Computed values

1. Ru4FeAl3 (P4/mmm, #123): r²SCAN electronic DOS in a window of about ±0.4 eV centered on the Fermi energy 0.622 states/eV per atom, maximum site-projected spin moment 2.819 μB
2. V2SnO6 (P-31m, #162), (0001)-layered antiferromagnetic order: r²SCAN electronic DOS in a window of about ±0.4 eV centered on the Fermi energy 0.426 states/eV per atom, maximum site-projected spin moment 0.860 μB, total energy referenced to the ferromagnetically initialised calculation 11.18 meV per V atom
3. Ti2MnCdC (P4/mmm, #123): HSE06 (remark: doubtful: a missing or small moment may come from starting with too little spin, or none) electronic DOS in a window of about ±0.4 eV centered on the Fermi energy 0.499 states/eV per atom
4. Sr2PtAuIn12 (I4/mmm, #139): mBEEF electronic DOS in a window of about ±0.4 eV centered on the Fermi energy 0.304 states/eV per atom
5. Li3MgPd4Zn4 (Cm, #8): OFR2 electronic DOS in a window of about ±0.4 eV centered on the Fermi energy 0.266 states/eV per atom
6. MnAl3 (P42/mnm): r²SCAN electronic DOS in a window of about ±0.4 eV centered on the Fermi energy 0.197 states/eV per atom, spin polarisation near the Fermi level 34.68 %, maximum site-projected spin moment 1.146 μB
7. In3Ga3PSb5 (Pmm2), -3.6% biaxial strain in the (001) plane, other dimensions held: PBEsol electronic DOS in a window of about ±0.4 eV centered on the Fermi energy 0.386 states/eV per atom, avg. in-plane stress (+ = tension) -6.266 GPa
8. HfZr2TiTe8 (P2/m, #10), at 4 GPa: HSE06+D3(BJ) electronic DOS in a window of about ±0.4 eV centered on the Fermi energy 0.243 states/eV per atom
9. PdGa5 (I4/mcm, #140), +6.75% shear, axes [110] and [001]: r²SCAN electronic DOS in a window of about ±0.4 eV centered on the Fermi energy 0.249 states/eV per atom, strain-induced change in total energy 8.419 meV/atom, shear stress σs 2.323 GPa
10. Mn3B (Pnma, #62), same cell size and shape as Mn3C: LDA electronic DOS in a window of about ±0.4 eV centered on the Fermi energy 1.080 states/eV per atom
11. Hf4WSe5Te5 (P3m1): r2SCAN+rVV10 (remark: doubtful: the average over energy may be far from the value at the Fermi level itself, and can even change the other way) electronic DOS in a window of about ±0.4 eV centered on the Fermi energy 0.281 states/eV per atom
12. ordered Mg0.5Zn0.5Pd (P4/mmm, #123), P4/mmm site ordering, fraction of unlike pairs = 67%: MS0 (remark: doubtful: the k-mesh, or the interpolation on it, may be too coarse) electronic DOS in a window of about ±0.4 eV centered on the Fermi energy 0.247 states/eV per atom
13. TaNb5C3S6 (Cm, #8): r²SCAN electronic DOS in a window of about ±0.4 eV centered on the Fermi energy 0.271 states/eV per atom
14. Ta2W3TiC6 (P4mm, #99): LDA electronic DOS in a window of about ±0.4 eV centered on the Fermi energy 0.400 states/eV per atom
15. magnesium germanium nitride (R-3m, #166), same cell size and shape as MnGeN2: r²SCAN electronic DOS in a window of about ±0.4 eV centered on the Fermi energy 0.439 states/eV per atom
16. Au7AgCuSn3 (Imm2, #44): optPBE-vdW electronic DOS in a window of about ±0.4 eV centered on the Fermi energy 0.311 states/eV per atom
17. Nb3Ti2Se7Te3 (P3m1, #156): vdW-DF2 electronic DOS in a window of about ±0.4 eV centered on the Fermi energy 0.552 states/eV per atom
18. VNiSi (Pnma): TASK electronic DOS in a window of about ±0.4 eV centered on the Fermi energy 0.700 states/eV per atom
19. CoCu6Al7 (P2/m, #10), biaxially strained by +0.75% in the (001) plane: r2SCAN+rVV10 (remark: doubtful: the k-mesh, or the interpolation on it, may be too coarse) electronic DOS in a window of about ±0.4 eV centered on the Fermi energy 0.243 states/eV per atom
20. NiPdAuZn3 (I4/mmm), +1.5% biaxial strain in the (110) plane: HSE06 electronic DOS in a window of about ±0.4 eV centered on the Fermi energy 0.232 states/eV per atom, strain-induced change in total energy 4.381 meV/atom, avg. in-plane stress (+ = tension) 3.421 GPa
21. IrIn2 (Fddd, #70), biaxially strained by -3% in the (001) plane: HSE06 electronic DOS in a window of about ±0.4 eV centered on the Fermi energy 0.361 states/eV per atom, strain-induced change in total energy 29.53 meV/atom, avg. in-plane stress (+ = tension) -8.292 GPa
22. Ba3Sr3Ir3Al2Ga (Cm, #8), -0.8% uniaxial deformation along [010]: r²SCAN electronic DOS in a window of about ±0.4 eV centered on the Fermi energy 0.764 states/eV per atom, strain-induced change in total energy 0.329 meV/atom, axial stress under uniaxial loading (tensile positive) -0.350 GPa
23. FeMg5Cd (Ama2, #40): PBEsol (remark: not the ground state) electronic DOS in a window of about ±0.4 eV centered on the Fermi energy 0.714 states/eV per atom, spin polarisation near the Fermi level -46.06 %, maximum site-projected spin moment 2.062 μB
24. Co2NiIr2Al5 (P1, #1), Cm-ordered: r2SCAN+rVV10 electronic DOS in a window of about ±0.4 eV centered on the Fermi energy 0.280 states/eV per atom, spin polarisation near the Fermi level 34.95 %, maximum site-projected spin moment 0.997 μB
25. Fe5PtNi6 (Cmmm, #65): N12 electronic DOS in a window of about ±0.4 eV centered on the Fermi energy 0.923 states/eV per atom, spin polarisation near the Fermi level -45.39 %, maximum site-projected spin moment 2.609 μB
26. C2H4Sb4 (P21/c, #14), biaxially strained by -2% in the (010) plane: HSE06+D3(BJ) electronic DOS in a window of about ±0.4 eV centered on the Fermi energy 0.119 states/eV per atom
27. Ag2Sn2Te3 (P21/c, #14): r²SCAN electronic DOS in a window of about ±0.4 eV centered on the Fermi energy 0.218 states/eV per atom
28. Sn6Ge7Pb3 (Pm, #6), at 1 GPa: HSE06 electronic DOS in a window of about ±0.4 eV centered on the Fermi energy 0.116 states/eV per atom
29. Zr2CrWTa4C8 (P-1), +3% biaxial strain in the (001) plane, other dimensions held: OFR2 electronic DOS in a window of about ±0.4 eV centered on the Fermi energy 0.352 states/eV per atom, spin polarisation near the Fermi level 1.53 %, maximum site-projected spin moment 2.497 μB
30. Ba5Ga5Sn (P-6m2): N12 electronic DOS in a window of about ±0.4 eV centered on the Fermi energy 0.462 states/eV per atom
31. Sc3C2Ge (P63/mmc, #194): LDA electronic DOS in a window of about ±0.4 eV centered on the Fermi energy 0.585 states/eV per atom
32. InAl2NSb2 (P3m1, #156), same cell size and shape as InAl2NAs2: r²SCAN electronic DOS in a window of about ±0.4 eV centered on the Fermi energy 0.311 states/eV per atom